Simulation summary

At the DFT (r2SCAN) level, tetragonal Sc-Ga-Al compound Sc2Ga9Al (P4/mmm, no. 123) shows a mean Bader basin volume (Sc) of 11.4 Å³, a mean Bader basin volume (Ga) of 18.7 Å³ and a mean Bader basin volume (Al) of 13.4 Å³.